the reaction MoCl4* → MoCl3* + Cl* on Mo(110) precovered with 5.3 H per nm², 1.12 nm² cell / harmonic transition-state theory on rev-vdW-DF2 (remark: this method missed its lab check on clean surfaces' barriers; it may split as it lands; the barrier may be too low, as DFT didn't follow the whole path; may be too fast, as any rise to the separated fragments isn't counted) / log10 of the forward rate constant in s⁻¹ at 200 °C 9.4 / log10 of the forward rate constant in s⁻¹ at 300 °C 10.0 / log10 of the forward rate constant in s⁻¹ at 400 °C 10.4